First-principles data

A surface Al atom (bonded to 3 N, and to O of the adsorbate; level with the adsorbate-free surface's top heavy atom) beside reacted AlMe2(OiPr) (split into C4H10AlO (on Al and N) and CH3 (on Al)) on bare AlN(10-10) (coverage 0.59 per nm²) was studied in PBEsol ΔSCF on r2SCAN+rVV10 geometries (remark: its lab check passed, but had no case like this; other products may be lower), where its XPS chemical shift of Al 2p3/2 from the substrate component equals 0.42 eV.
Within PBEsol ΔSCF on r2SCAN+rVV10 geometries, an Al atom (in C2H5Al; bonded to C, and to 3 O of the surface) of the adsorbed product of the step O-H* + O-AlEt2* → (O)2AlEt* + C2H6 (earlier: AlEt3 monomer binds at O-H and loses Et as C2H6) on hydroxyl-covered (0001) face of alpha-Al₂O₃ bearing 15.3 bridged OH groups per square nanometre (surface coverage 0.73 nm⁻²) (remark: its lab check passed, but had no case like this; the product may have lower forms) is found to have a XPS chemical shift of Al 2p3/2 from the substrate component of -0.26 eV.
Within HSE06 ΔSCF on r2SCAN+rVV10 geometries, an Al atom (in CH3Al; bonded to C, and to 3 Ge of the surface) of the adsorbed product of the step AlMe2* → AlMe* + Me* (earlier: AlMe3 monomer dissociates at its bond to Me) on clean Ge(100)-p(2×2) with buckled dimers (surface coverage 0.78 nm⁻²) (remark: not checked against measurements; the product may have lower forms) is found to have an Al 2p3/2 BE shift from Al bound to 3 C in gas-phase TMA of -1.47 eV.